First-principles data

[r2SCAN + one-dimensional multiphonon theory with HSE06 coupling] quartz (SiO2) (P3_221, no. 154), F–Sn complex (F_O–Sn_Si), net spin 1 μB at charge 0 and 0 μB at charge -1, in a metastable form at charge 0 (remark: it has rearranged away from the named sites; one vibration describes it poorly; such values missed their lab check badly, and real capture can be far faster): direct multiphonon capture cross-section at 300 K (electron capture at charge 0) = 9.5e-20 cm²
[r2SCAN+rVV10] otherwise H-passivated (110) surface of Si, band of the bend of SiH bonded to three Si (4 modes per cell) at the reacting site after the step AsH3(g) → AsH2* + H* (at two bonded surface atoms (bare Ge and bare Ge)), 1.3 nm² cell (remark: the product may have lower forms): harmonic wavenumber (intensity-weighted mean) = 633 cm-1, harmonic wavenumber with D in place of H = 472 cm-1
[r2SCAN+rVV10] hydroxylated α-Al2O3(0001) (15.3 bridging OH/nm²), loss peak (mostly the O-H stretch of OH bonded to two Al; the higher in wavenumber of 2 such) in the infrared difference spectrum (after less before, reacting groups only, field normal to the surface, 20 cm-1 line width) of the step O-H* + RuCp2 → O-Ru(C5H5)* + CpH, 1.4 nm² cell (remark: such values missed their lab check in r2SCAN+rVV10; the product may have lower forms): harmonic wavenumber = 3865 cm-1
[r2SCAN+rVV10] clean mixed-dimer GaP(001)-2×4, reaction PH2C(CH3)3(g) → PHC(CH3)3* + H* (dissociative adsorption; PHC(CH3)3 goes to the Ga atom and H to the P atom) at the two atoms of one dimer (bare Ga and bare P), 2.36 nm² cell (remark: not checked against measurements): adsorption energy before reaction (negative if bound) = -1.13 eV, reaction energy (from the separated reactants to the product) = -1.05 eV
[r2SCAN+rVV10 on rescaled r2SCAN geometries] Re (P63/mmc), interstitial N, most stable site, N next to 6 Re, N taken from N2 gas (remark: the same calculation in r2SCAN missed its lab check on heats of solution): solution energy (without zero-point energy) = 0.06 eV, solution energy (with zero-point energy from r2SCAN) = 0.09 eV
[rev-vdW-DF2] adsorbed CH3CH2I on a ruthenium (0001) surface already covered with 1.3 ethylbenzene molecules per square nanometer, 1.59 nm² cell, PhEt: ethylbenzene (remark: this method missed its lab check on clean surfaces): adsorption energy (negative if bound) = -1.23 eV
[hybrid DFT (HSE06)] monoclinic HfO2, Sc–Ta complex (Sc_Hf–Ta_Hf), charge +1, spin 1/2, about C1 symmetry, nucleus: O with 2 Hf at 2.14 to 2.24 Å and 1 Sc at 2.19 Å, with the most spin: isotropic ¹⁷O hyperfine coupling a = -44.5 MHz, axial ¹⁷O hyperfine coupling b (A∥ = a + 2b) = -122 MHz, quadrupole coupling eQVzz/h of ¹⁷O = -14.5 MHz, field-gradient asymmetry η = 0.09, net spin on the atom (in its Voronoi cell) = 0.827 electrons, net s spin on the atom (in its PAW sphere) = 0.012 electrons
[HSE06 ΔSCF on r2SCAN+rVV10 geometries] pristine (0001) facet of β-phase Si3N4, F atom (bonded to Si of the surface; one of 3 alike) of reacted octafluorocyclobutane (split into C4F5 (on N and Si) and 3 × F (on Si)), coverage 0.67 per nm² (remark: its lab check passed, but had no case like this; the surface is metastable, as it has a lower form; other products may be lower): core-level F 1s binding energy (from the vacuum level of the adsorbate-free surface, calibrated to one measured line) = 691.58 eV